LiCaBiCl6 in P-31c | r2SCAN+rVV10 | V/N: 25.7 Å³ per atom
Rb2MnBr5 in I4mm | r2SCAN+U+rVV10 | V/N: 34.7 Å³ per atom
Sc4PtAg in F-43m | DFT-r2SCAN | V/N: 21.0 Å³ per atom
Ba3Cu2Cd2Sb4 in P-3m1 | r2SCAN+rVV10 | V/N: 30.2 Å³ per atom
Sr3CaRh in C222_1 | r2SCAN+rVV10 | V/N: 41.4 Å³ per atom
Ag3Sc3TiSe8 in R-3m | DFT-r2SCAN | V/N: 22.9 Å³ per atom
Sc2TiP3 in C2/m | DFT-r2SCAN | V/N: 17.5 Å³ per atom
Fr2LiF3 in C2/m | DFT-r2SCAN | V/N: 22.1 Å³ per atom